DFT results

* α-quartz SiO$_{2}$ (10$\bar{1}$0) slab, vicinal silanol coverage 7.6 nm⁻², etch step (*O)Si(OH)3 + H2O(g) + H2O(g) → *OH + H2O(g) + Si(OH)4(g) (H2O breaking the last Si-O back bond, with a second H2O as the proton's relay; once the site has reacted with 2 H2O), 1.31 nm² supercell: r²SCAN+rVV10 (remark: other bonds change too) highest occupied energy level of the slab relative to vacuum after the reaction step and removal of any gaseous product -8.13 eV, lowest unoccupied orbital energy ε$_{LUMO}$ of the slab relative to E$_{vac}$ (post-step, any volatile product removed) -1.80 eV, Δμ per cell along the outward normal (final minus initial surface, any gaseous product removed) -0.08 e Å
* bare monoclinic HfO2(-111), C atom (bonded to 2 H and 2 C; one of 2 alike) of intact adsorbed BuSH, coverage 0.76 per nm²: r²SCAN on r²SCAN+rVV10 geometries ground-state Bader charge of C 0.07 e, Bader charge of C with the core hole (hole charge included) -1.06 e, Bader electron gain ΔN of the adsorbate in response to core ionization (overestimates the transferred charge) 0.09, difference between the highest and lowest initial-state C 1s shifts of like atoms 0.26 eV